DFT results

We ran r²SCAN shifted to the HSE06 gap on SrCuN (space group C2/c, No. 15) and found that its refractive index (589 nm, 43° from c) is 3.01, its refractive index at 589 nm in a direction 29° from the a axis is 3.34 and its real part of the refractive index for E ∥ b at 589 nm is 3.29.
We ran r²SCAN+rVV10 shifted to the HSE06 gap on C14H19IN2 (space group P-1, No. 2) and found that its refractive index (589 nm, 29° from c) is 1.70, its refractive index at 589 nm in a direction 30° from the a axis is 1.80 and its n (λ = 589 nm, E at 12° to b) is 1.85.
When KAg2SbBr6 (space group R3, No. 146) is calculated with r²SCAN+rVV10 shifted to the HSE06 gap, the index of refraction at 589 nm for light polarized perpendicular to the c-axis is 2.25 and the refractive index n in the crystallographic c direction at λ = 589 nm is 2.22.
When ZnBe2Te3 (space group Cc, No. 9) is calculated with r²SCAN shifted to the HSE06 gap + SOC, the refractive index (589 nm, 17° from c) is 2.83, the real part of the refractive index for E ∥ b at 589 nm is 2.85 and the refractive index at 589 nm in a direction 36° from the a axis is 2.86.
When KMgAsSe3 (space group P2_1/m, No. 11) is calculated with r²SCAN+rVV10 shifted to the HSE06 gap, the refractive index (589 nm, 4° from c) is 2.67, the principal refractive index at 589 nm (axis close to the bc-plane normal) is 3.55 and the real part of the refractive index for E ∥ b at 589 nm is 4.15.
When C6H10ClNO (space group C2/c, No. 15) is calculated with r²SCAN+rVV10 shifted to the HSE06 gap, the refractive index (589 nm, 15° from c) is 1.60, the real part of the refractive index for E ∥ b at 589 nm is 1.63 and the refractive index at 589 nm in a direction 27° from the a axis is 1.69.
When Na6Cu9(PO4)8 (space group P-1) is calculated with r²SCAN shifted to the HSE06 gap, the n (λ = 589 nm, E at 27° to b) is 1.72, the refractive index (589 nm, 48° from c) is 1.78 and the refractive index (589 nm, 42° from c) is 1.79.
When NaLiMgSe2 (space group P3m1, No. 156) is calculated with r²SCAN shifted to the HSE06 gap, the index of refraction at 589 nm for light polarized perpendicular to the c-axis is 2.14 and the refractive index n in the crystallographic c direction at λ = 589 nm is 2.18.
We ran r²SCAN shifted to the HSE06 gap on BaCa2In6O12 (space group P-6, No. 174) and found that its index of refraction at 589 nm for light polarized perpendicular to the c-axis is 2.03 and its refractive index n in the crystallographic c direction at λ = 589 nm is 2.05.
We ran r²SCAN shifted to the HSE06 gap on La5C2Cl9 (space group P-1, No. 2) and found that its n(589 nm, E nearly ⊥ ac) is 2.30, its refractive index at 589 nm in a direction 10° from the a axis is 2.33 and its refractive index (589 nm, 4° from c) is 2.76.
We ran r²SCAN shifted to the HSE06 gap on NaIn(AsO4)F (space group C2/c, No. 15) and found that its refractive index n in the crystallographic c direction at λ = 589 nm is 1.67, its n(589 nm) for E ⊥ bc is 1.69 and its real part of the refractive index for E ∥ b at 589 nm is 1.70.
When SrGaF5 (space group P2_12_12_1, No. 19) is calculated with r²SCAN shifted to the HSE06 gap, the refractive index n along [100] at λ = 589 nm is 1.47, the real part of the refractive index for E ∥ b at 589 nm is 1.47 and the refractive index n in the crystallographic c direction at λ = 589 nm is 1.48.